DFT results

| Crystal | System | Theory | Remark | XPS chemical shift of Hf 4f7/2 from the substrate component [eV] | Initial-state term of ΔEB(Hf 4f7/2) relative to the substrate line [eV] | Final-state component of the Hf 4f7/2 CLS (referenced to the substrate line) [eV] |
|---|---|---|---|---|---|---|
| aminated monoclinic HfO2(001), with 3.8 bridging NH2 and 3.8 bridging OH per nm² | surface Hf atom (bonded to 5 O and N, and to As of the adsorbate; 1.3 Å below the adsorbate-free surface's top heavy atom) beside intact adsorbed AsH3, coverage 0.95 per nm² | r2SCAN ΔSCF on r2SCAN+rVV10 geometries | its lab check passed, but had no case like this; the surface is metastable, as it has a lower form; less sure for a transition metal in a compound | -0.22 | -0.32 | 0.10 |